{"compound": "2H-Te₂W", "method": "r²SCAN+D4", "computed band gap [eV]": 1.0, "lab value": "Te2W (1T', 6-layer polytype): band gap = 0.06 eV (quantum spin Hall monolayer on bilayer graphene/6H-SiC, scanning tunneling spectroscopy)"}
{"compound": "Zr3TeCl7", "space_group": "P3m1", "method": "HSE06 hybrid DFT", "computed band gap [eV]": 1.2}
{"compound": "CdCu₂GeS₂Te₂", "space_group": "No. 5", "method": "HSE06 hybrid DFT", "computed band gap [eV]": 1.1}
{"compound": "Be₈Cd₁₅O₂₄Sr", "space_group": "No. 1", "method": "r²SCANh", "computed band gap [eV]": 2.1}